Calculated properties

[r2SCAN] Na4TeO5 [P-1]: principal EFG component Vzz at the Te site = -9.77 ×10²¹ V/m², EFG asymmetry parameter η at the Te site = 0.81